Calculated properties

gas-phase conversion of VCl4 to V(SiCl3)Cl3 via silylation by SiHCl3 with release of HCl / transition-state theory with Eckart tunneling on ωB97M-V//ωB97X-D3(BJ) (remark: not checked against measurements; spin-contaminated) / log10(k∞/cm³ molecule⁻¹ s⁻¹) at 100 °C: -38.9 / log10(k∞/cm³ molecule⁻¹ s⁻¹) at 200 °C: -33.7 / log10(k∞/cm³ molecule⁻¹ s⁻¹) at 300 °C: -30.2 / log10(k∞/cm³ molecule⁻¹ s⁻¹) at 400 °C: -27.8
the gas-phase protolysis Ti(N(CH3)2)4 + (CH3)3CNH2 → Ti((CH3)3CNH)(N(CH3)2)3 + HN(CH3)2 / transition-state theory with Eckart tunneling on ωB97M-V//ωB97X-D3(BJ) (remark: this method missed its lab check on rates) / log10(k∞/cm³ molecule⁻¹ s⁻¹) at 100 °C: -23.4 / log10(k∞/cm³ molecule⁻¹ s⁻¹) at 200 °C: -21.9 / log10(k∞/cm³ molecule⁻¹ s⁻¹) at 300 °C: -20.9 / log10(k∞/cm³ molecule⁻¹ s⁻¹) at 400 °C: -20.2
protolytic cleavage of a ligand from Ti(CH3)Cl3 by HN(CH3)2 yielding Ti(N(CH3)2)(CH3)Cl2 and HCl in the gas phase / transition-state theory with Eckart tunneling on PBE0-D3(BJ)//ωB97X-D3(BJ) (remark: the same calculation in ωB97M-V missed its lab check on rates) / log10(k∞/cm³ molecule⁻¹ s⁻¹) at 100 °C: -19.9 / log10(k∞/cm³ molecule⁻¹ s⁻¹) at 200 °C: -18.7 / log10(k∞/cm³ molecule⁻¹ s⁻¹) at 300 °C: -17.9 / log10(k∞/cm³ molecule⁻¹ s⁻¹) at 400 °C: -17.3
the gas-phase protolysis MoO2I2 + CH3CH(CH3)OH → MoO2(CH3CH(CH3)O)I + HI / transition-state theory with Eckart tunneling on PW6B95-D3(BJ)//ωB97X-D3(BJ) (remark: the same calculation in ωB97M-V missed its lab check on rates) / log10(k∞/cm³ molecule⁻¹ s⁻¹) at 100 °C: -20.5 / log10(k∞/cm³ molecule⁻¹ s⁻¹) at 200 °C: -19.5 / log10(k∞/cm³ molecule⁻¹ s⁻¹) at 300 °C: -18.8 / log10(k∞/cm³ molecule⁻¹ s⁻¹) at 400 °C: -18.3
gas-phase conversion of Pt(CH3)2(CO)2 to Pt(CH3)I(CO)2 via protonolysis by HI with release of CH4 / transition-state theory with Eckart tunneling on PBE0-D3(BJ)//ωB97X-D3(BJ) (remark: the same calculation in ωB97M-V missed its lab check on rates) / log10(k∞/cm³ molecule⁻¹ s⁻¹) at 100 °C: -20.1 / log10(k∞/cm³ molecule⁻¹ s⁻¹) at 200 °C: -18.8 / log10(k∞/cm³ molecule⁻¹ s⁻¹) at 300 °C: -17.8 / log10(k∞/cm³ molecule⁻¹ s⁻¹) at 400 °C: -17.2
vapor-phase addition of NH3 to the tungsten complex W((CH3)3CN)2(N(CH3)2)2 to form W((CH3)3CNH)((CH3)3CN)(N(CH3)2)2(NH2) / transition-state theory with Eckart tunneling on PW6B95-D3(BJ)//ωB97X-D3(BJ) (remark: not checked against measurements; may be far slower at low pressure) / log10(k∞/cm³ molecule⁻¹ s⁻¹) at 100 °C: -26.8 / log10(k∞/cm³ molecule⁻¹ s⁻¹) at 200 °C: -24.4 / log10(k∞/cm³ molecule⁻¹ s⁻¹) at 300 °C: -22.7 / log10(k∞/cm³ molecule⁻¹ s⁻¹) at 400 °C: -21.4
the gas-phase protolysis Al(CH3)3 + HBr → Al(CH3)2Br + CH4 / transition-state theory with Eckart tunneling on ωB97M-V//ωB97X-D3(BJ) (remark: this method missed its lab check on rates; overstated, as the saddle lies below the reactants) / log10(k∞/cm³ molecule⁻¹ s⁻¹) at 100 °C: -13.4 / log10(k∞/cm³ molecule⁻¹ s⁻¹) at 200 °C: -13.3 / log10(k∞/cm³ molecule⁻¹ s⁻¹) at 300 °C: -13.2 / log10(k∞/cm³ molecule⁻¹ s⁻¹) at 400 °C: -13.0
the gas-phase ligand exchange Mo(CH2CHCH2)Cp(CO)2 + AlH(CH3)2 → MoHCp(CO)2 + Al(CH2CHCH2)(CH3)2 / transition-state theory with Eckart tunneling on r2SCAN-D4//ωB97X-D3(BJ) (remark: not checked against measurements) / log10(k∞/cm³ molecule⁻¹ s⁻¹) at 100 °C: -26.0 / log10(k∞/cm³ molecule⁻¹ s⁻¹) at 200 °C: -22.7 / log10(k∞/cm³ molecule⁻¹ s⁻¹) at 300 °C: -21.3 / log10(k∞/cm³ molecule⁻¹ s⁻¹) at 400 °C: -20.4
gas-phase ligand exchange Ir(Me-amd)(CO)2 + AlCl3 → IrCl(CO)2 + Al(Me-amd)Cl2, Me-amd: N,N'-dimethylacetamidinate / transition-state theory with Eckart tunneling on PW6B95-D3(BJ)//ωB97X-D3(BJ) (remark: not checked against measurements; in ωB97M-V at 300 °C it's limited by collisions, so only an upper bound; overstated, as the saddle lies below the reactants; the pair may be trapped as a complex) / log10(k∞/cm³ molecule⁻¹ s⁻¹) at 100 °C: -9.7 / log10(k∞/cm³ molecule⁻¹ s⁻¹) at 200 °C: -9.6 / log10(k∞/cm³ molecule⁻¹ s⁻¹) at 300 °C: -9.6 / log10(k∞/cm³ molecule⁻¹ s⁻¹) at 400 °C: -9.6
gas-phase conversion of TaBr5 to Ta(CH3CH2O)Br4 via protonolysis by CH3CH2OH with release of HBr / transition-state theory with Eckart tunneling on r2SCAN-D4//ωB97X-D3(BJ) (remark: the same calculation in ωB97M-V missed its lab check on rates; overstated, as the saddle lies below the reactants) / log10(k∞/cm³ molecule⁻¹ s⁻¹) at 100 °C: -12.1 / log10(k∞/cm³ molecule⁻¹ s⁻¹) at 200 °C: -12.7 / log10(k∞/cm³ molecule⁻¹ s⁻¹) at 300 °C: -13.0 / log10(k∞/cm³ molecule⁻¹ s⁻¹) at 400 °C: -13.2
vapor-phase conversion of Al(CH3)2Cl and SiH2I2 into Al(CH3)2I and SiH2ClI by exchange of ligands / transition-state theory with Eckart tunneling on r2SCAN-D4//ωB97X-D3(BJ) (remark: not checked against measurements) / log10(k∞/cm³ molecule⁻¹ s⁻¹) at 100 °C: -21.4 / log10(k∞/cm³ molecule⁻¹ s⁻¹) at 200 °C: -20.1 / log10(k∞/cm³ molecule⁻¹ s⁻¹) at 300 °C: -19.2 / log10(k∞/cm³ molecule⁻¹ s⁻¹) at 400 °C: -18.6
the gas-phase protolysis PtF6 + HI → PtF5I + HF / transition-state theory with Eckart tunneling on PW6B95-D3(BJ)//ωB97X-D3(BJ) (remark: the same calculation in ωB97M-V missed its lab check on rates; in ωB97M-V at 300 °C it's limited by collisions, so only an upper bound; one step's saddle wasn't found in DFT; overstated, as the saddle lies below the reactants; strong spin-orbit coupling is left out) / log10(k∞/cm³ molecule⁻¹ s⁻¹) at 100 °C: -9.6 / log10(k∞/cm³ molecule⁻¹ s⁻¹) at 200 °C: -9.6 / log10(k∞/cm³ molecule⁻¹ s⁻¹) at 300 °C: -9.5 / log10(k∞/cm³ molecule⁻¹ s⁻¹) at 400 °C: -9.5
gas-phase oxidative addition of H2S to RhCl(CO) to form RhH(SH)Cl(CO) / transition-state theory with Eckart tunneling on r2SCAN-D4//ωB97X-D3(BJ) (remark: the same calculation in ωB97M-V missed its lab check on rates; in ωB97M-V at 300 °C it's limited by collisions, so only an upper bound; needs a change of spin, so may be far slower; another path, which needs no crossing of spins, may set the rate; overstated, as the saddle lies below the reactants; may be far slower at low pressure) / log10 of the high-pressure rate constant k∞ (cm³ molecule⁻¹ s⁻¹) on the singlet potential energy surface at T = 100 °C: -9.4 / log10 of the high-pressure rate constant k∞ (cm³ molecule⁻¹ s⁻¹) on the singlet potential energy surface at T = 200 °C: -9.3 / log10 of the high-pressure rate constant k∞ (cm³ molecule⁻¹ s⁻¹) on the singlet potential energy surface at T = 300 °C: -9.3 / log10 of the high-pressure rate constant k∞ (cm³ molecule⁻¹ s⁻¹) on the singlet potential energy surface at T = 400 °C: -9.3
gas-phase conversion of Ti(CH3O)F3 to Ti(CH3O)2F2 via protonolysis by CH3OH with release of HF / transition-state theory with Eckart tunneling on ωB97M-V//ωB97X-D3(BJ) (remark: this method missed its lab check on rates) / log10(k∞/cm³ molecule⁻¹ s⁻¹) at 100 °C: -17.4 / log10(k∞/cm³ molecule⁻¹ s⁻¹) at 200 °C: -16.7 / log10(k∞/cm³ molecule⁻¹ s⁻¹) at 300 °C: -16.2 / log10(k∞/cm³ molecule⁻¹ s⁻¹) at 400 °C: -15.9
the gas-phase protolysis SiHClI2 + HCl → SiCl2I2 + H2 / transition-state theory with Eckart tunneling on r2SCAN-D4//ωB97X-D3(BJ) (remark: the same calculation in ωB97M-V missed its lab check on rates) / log10(k∞/cm³ molecule⁻¹ s⁻¹) at 100 °C: -35.1 / log10(k∞/cm³ molecule⁻¹ s⁻¹) at 200 °C: -30.5 / log10(k∞/cm³ molecule⁻¹ s⁻¹) at 300 °C: -27.5 / log10(k∞/cm³ molecule⁻¹ s⁻¹) at 400 °C: -25.4
vapor-phase conversion of TaH3Cl2 and SiH4 into TaH4Cl and SiH3Cl by exchange of ligands / transition-state theory with Eckart tunneling on r2SCAN-D4//ωB97X-D3(BJ) (remark: not checked against measurements) / log10(k∞/cm³ molecule⁻¹ s⁻¹) at 100 °C: -26.5 / log10(k∞/cm³ molecule⁻¹ s⁻¹) at 200 °C: -23.0 / log10(k∞/cm³ molecule⁻¹ s⁻¹) at 300 °C: -21.4 / log10(k∞/cm³ molecule⁻¹ s⁻¹) at 400 °C: -20.2
the gas-phase oxidative addition Ir(Me-amd)(CO) + H2O → IrH(Me-amd)(OH)(CO), Me-amd: N,N'-dimethylacetamidinate / transition-state theory with Eckart tunneling on r2SCAN-D4//ωB97X-D3(BJ) (remark: the same calculation in ωB97M-V missed its lab check on rates; overstated, as the saddle lies below the reactants; may be far slower at low pressure) / log10(k∞/cm³ molecule⁻¹ s⁻¹) at 100 °C: -9.3 / log10(k∞/cm³ molecule⁻¹ s⁻¹) at 200 °C: -9.2 / log10(k∞/cm³ molecule⁻¹ s⁻¹) at 300 °C: -9.3 / log10(k∞/cm³ molecule⁻¹ s⁻¹) at 400 °C: -9.6
vapor-phase conversion of WCl6 and GeH4 into WHCl5 and GeH3Cl by exchange of ligands / transition-state theory with Eckart tunneling on PW6B95-D3(BJ)//ωB97X-D3(BJ) (remark: not checked against measurements; part of the path wasn't followed, so the barrier may be higher) / log10(k∞/cm³ molecule⁻¹ s⁻¹) at 100 °C: -26.4 / log10(k∞/cm³ molecule⁻¹ s⁻¹) at 200 °C: -23.5 / log10(k∞/cm³ molecule⁻¹ s⁻¹) at 300 °C: -21.5 / log10(k∞/cm³ molecule⁻¹ s⁻¹) at 400 °C: -20.1
vapor-phase conversion of WH3Cl2 and SiH4 into WH4Cl and SiH3Cl by exchange of ligands / transition-state theory with Eckart tunneling on r2SCAN-D4//ωB97X-D3(BJ) (remark: not checked against measurements; strong spin-orbit coupling is left out) / log10(k∞/cm³ molecule⁻¹ s⁻¹) at 100 °C: -24.1 / log10(k∞/cm³ molecule⁻¹ s⁻¹) at 200 °C: -21.8 / log10(k∞/cm³ molecule⁻¹ s⁻¹) at 300 °C: -20.3 / log10(k∞/cm³ molecule⁻¹ s⁻¹) at 400 °C: -19.2
gas-phase silylation ScCp2Cl + SiH4 → Sc(SiH3)CpCl + CpH / transition-state theory with Eckart tunneling on r2SCAN-D4//ωB97X-D3(BJ) (remark: not checked against measurements) / log10(k∞/cm³ molecule⁻¹ s⁻¹) at 100 °C: -37.6 / log10(k∞/cm³ molecule⁻¹ s⁻¹) at 200 °C: -31.2 / log10(k∞/cm³ molecule⁻¹ s⁻¹) at 300 °C: -26.9 / log10(k∞/cm³ molecule⁻¹ s⁻¹) at 400 °C: -24.1
gas-phase conversion of SiH(CH3)3 to SiBr(CH3)3 via protonolysis by HBr with release of H2 / transition-state theory with Eckart tunneling on r2SCAN-D4//ωB97X-D3(BJ) (remark: the same calculation in ωB97M-V missed its lab check on rates) / log10(k∞/cm³ molecule⁻¹ s⁻¹) at 100 °C: -27.6 / log10(k∞/cm³ molecule⁻¹ s⁻¹) at 200 °C: -24.5 / log10(k∞/cm³ molecule⁻¹ s⁻¹) at 300 °C: -22.4 / log10(k∞/cm³ molecule⁻¹ s⁻¹) at 400 °C: -20.9
vapor-phase conversion of MoH(O)2Cl and SiH4 into MoH2(O)2 and SiH3Cl by exchange of ligands / transition-state theory with Eckart tunneling on PBE0-D3(BJ)//ωB97X-D3(BJ) (remark: not checked against measurements) / log10(k∞/cm³ molecule⁻¹ s⁻¹) at 100 °C: -24.0 / log10(k∞/cm³ molecule⁻¹ s⁻¹) at 200 °C: -21.7 / log10(k∞/cm³ molecule⁻¹ s⁻¹) at 300 °C: -20.2 / log10(k∞/cm³ molecule⁻¹ s⁻¹) at 400 °C: -19.1
the gas-phase protolysis NbI5 + (CH3)2NNH2 → Nb(CH3N(CH3)NH)I4 + HI / transition-state theory with Eckart tunneling on ωB97M-V//ωB97X-D3(BJ) (remark: this method missed its lab check on rates; part of the path wasn't followed, so the barrier may be higher; overstated, as the saddle lies below the reactants) / log10(k∞/cm³ molecule⁻¹ s⁻¹) at 100 °C: -15.4 / log10(k∞/cm³ molecule⁻¹ s⁻¹) at 200 °C: -15.6 / log10(k∞/cm³ molecule⁻¹ s⁻¹) at 300 °C: -15.7 / log10(k∞/cm³ molecule⁻¹ s⁻¹) at 400 °C: -15.7
vapor-phase conversion of VOCl3 and SiH2Cl2 into VH(O)Cl2 and SiHCl3 by exchange of ligands / transition-state theory with Eckart tunneling on r2SCAN-D4//ωB97X-D3(BJ) (remark: not checked against measurements) / log10(k∞/cm³ molecule⁻¹ s⁻¹) at 100 °C: -28.6 / log10(k∞/cm³ molecule⁻¹ s⁻¹) at 200 °C: -25.8 / log10(k∞/cm³ molecule⁻¹ s⁻¹) at 300 °C: -23.9 / log10(k∞/cm³ molecule⁻¹ s⁻¹) at 400 °C: -22.6
vapor-phase conversion of Ta(CH3O)5 and SiH2Cl2 into Ta(CH3O)4Cl and SiH2ClOCH3 by exchange of ligands / transition-state theory with Eckart tunneling on PBE0-D3(BJ)//ωB97X-D3(BJ) (remark: not checked against measurements; overstated, as the saddle lies below the reactants) / log10(k∞/cm³ molecule⁻¹ s⁻¹) at 100 °C: -12.4 / log10(k∞/cm³ molecule⁻¹ s⁻¹) at 200 °C: -13.3 / log10(k∞/cm³ molecule⁻¹ s⁻¹) at 300 °C: -13.8 / log10(k∞/cm³ molecule⁻¹ s⁻¹) at 400 °C: -14.2
gas-phase reaction in which H2S adds oxidatively to the acetylacetonato complex Rh(acac)(CO) to produce RhH(acac)(SH)(CO), acac: acetylacetonate / transition-state theory with Eckart tunneling on r2SCAN-D4//ωB97X-D3(BJ) (remark: the same calculation in ωB97M-V missed its lab check on rates; in ωB97M-V at 300 °C it's limited by collisions, so only an upper bound; overstated, as the saddle lies below the reactants; may be far slower at low pressure) / log10(k∞/cm³ molecule⁻¹ s⁻¹) at 100 °C: -9.4 / log10(k∞/cm³ molecule⁻¹ s⁻¹) at 200 °C: -9.3 / log10(k∞/cm³ molecule⁻¹ s⁻¹) at 300 °C: -9.3 / log10(k∞/cm³ molecule⁻¹ s⁻¹) at 400 °C: -9.3
gas-phase conversion of Mo(OH)2Cl3 to Mo(OH)3Cl2 via protonolysis by H2O with release of HCl / transition-state theory with Eckart tunneling on CCSD(T)//ωB97X-D3(BJ) (remark: the same calculation in ωB97M-V missed its lab check on rates; its basis overbinds saddles with such heavy atoms, so the barrier is probably too low) / log10(k∞/cm³ molecule⁻¹ s⁻¹) at 100 °C: -16.2 / log10(k∞/cm³ molecule⁻¹ s⁻¹) at 200 °C: -15.8 / log10(k∞/cm³ molecule⁻¹ s⁻¹) at 300 °C: -15.4 / log10(k∞/cm³ molecule⁻¹ s⁻¹) at 400 °C: -15.2
gas-phase abstraction Co(EtCp)2 + CH3 → Co(cyclo[C(CH2CH2)CHCHCHCH])(EtCp) + CH4 / transition-state theory with Eckart tunneling on PBE0-D3(BJ)//ωB97X-D3(BJ) (remark: not checked against measurements) / log10(k∞/cm³ molecule⁻¹ s⁻¹) at 100 °C: -17.9 / log10(k∞/cm³ molecule⁻¹ s⁻¹) at 200 °C: -17.1 / log10(k∞/cm³ molecule⁻¹ s⁻¹) at 300 °C: -16.5 / log10(k∞/cm³ molecule⁻¹ s⁻¹) at 400 °C: -16.0
gas-phase conversion of SiBr2(NH2)2 to SiBr(NH2)3 via protonolysis by NH3 with release of HBr / transition-state theory with Eckart tunneling on CCSD(T)//ωB97X-D3(BJ) (remark: the same calculation in ωB97M-V missed its lab check on rates; a lower saddle may exist; its basis overbinds saddles with such heavy atoms, so the barrier is probably too low) / log10(k∞/cm³ molecule⁻¹ s⁻¹) at 100 °C: -14.4 / log10(k∞/cm³ molecule⁻¹ s⁻¹) at 200 °C: -14.4 / log10(k∞/cm³ molecule⁻¹ s⁻¹) at 300 °C: -14.3 / log10(k∞/cm³ molecule⁻¹ s⁻¹) at 400 °C: -14.2
the gas-phase protolysis Si(NH2)(OCH3)3 + NH3 → Si(NH2)2(OCH3)2 + CH3OH / transition-state theory with Eckart tunneling on PBE0-D3(BJ)//ωB97X-D3(BJ) (remark: the same calculation in ωB97M-V missed its lab check on rates) / log10(k∞/cm³ molecule⁻¹ s⁻¹) at 100 °C: -28.5 / log10(k∞/cm³ molecule⁻¹ s⁻¹) at 200 °C: -25.6 / log10(k∞/cm³ molecule⁻¹ s⁻¹) at 300 °C: -23.7 / log10(k∞/cm³ molecule⁻¹ s⁻¹) at 400 °C: -22.3
gas-phase abstraction reaction of O atoms with Pt(CH3)2(CO)2 to give Pt(CH2)(CH3)(CO)2 and OH / transition-state theory with Eckart tunneling on r2SCAN-D4//ωB97X-D3(BJ) (remark: not checked against measurements) / log10(k∞/cm³ molecule⁻¹ s⁻¹) at 100 °C: -9.3 / log10(k∞/cm³ molecule⁻¹ s⁻¹) at 200 °C: -9.4 / log10(k∞/cm³ molecule⁻¹ s⁻¹) at 300 °C: -9.6 / log10(k∞/cm³ molecule⁻¹ s⁻¹) at 400 °C: -9.8
gas-phase conversion of BCl(OCH3)2 to B(OCH3)3 via protonolysis by CH3OH with release of HCl / transition-state theory with Eckart tunneling on ωB97M-V//ωB97X-D3(BJ) (remark: this method missed its lab check on rates) / log10(k∞/cm³ molecule⁻¹ s⁻¹) at 100 °C: -18.4 / log10(k∞/cm³ molecule⁻¹ s⁻¹) at 200 °C: -17.7 / log10(k∞/cm³ molecule⁻¹ s⁻¹) at 300 °C: -17.1 / log10(k∞/cm³ molecule⁻¹ s⁻¹) at 400 °C: -16.8